trigonal CoCu2Al3 (P3m1), (11-20) surface, 4.1 Å thick
functional: HSE06
density of states within about 0.2 eV of the Fermi level: 0.288 states/eV per atom
spin polarisation near the Fermi level: -6.00 %
largest spin moment on one atom: 1.821 μB

cubic TaW2Mo (Fm-3m), (110) surface, 6.7 Å thick
functional: AM05
density of states within about 0.2 eV of the Fermi level: 1.057 states/eV per atom

monoclinic Mg3Rh2Zn4 (C2/m), (100) surface, 4.2 Å thick
functional: r2SCAN+SOC
density of states within about 0.2 eV of the Fermi level: 0.504 states/eV per atom

orthorhombic FrGaP (Immm), (100) surface, 5.8 Å thick
functional: r2SCAN+SOC
density of states within about 0.2 eV of the Fermi level: 0.533 states/eV per atom

rhombohedral Pd2Te3 (R-3m), (11-20) surface, 6.0 Å thick
functional: PBEsol
density of states within about 0.2 eV of the Fermi level: 0.586 states/eV per atom

2H-niobium ditelluride, isolated sheet, 1 ML
functional: HSE06+D3(BJ)
density of states within about 0.2 eV of the Fermi level: 0.801 states/eV per atom

tetragonal RhCu4Zn5 (P4/mmm), (110) surface, 6.3 Å thick
functional: HSE06
density of states within about 0.2 eV of the Fermi level: 0.287 states/eV per atom

orthorhombic TiRh5 (Cmmm), (100) surface, 3.8 Å thick
functional: r2SCAN+D3(BJ)
density of states within about 0.2 eV of the Fermi level: 1.692 states/eV per atom